First-principles data

crystal	symmetry	case	theory	calculated band gap [eV]
PtPdNi2Ge4	Pm	+4.5% shear strain between [100] and [010]	revTPSS	0.00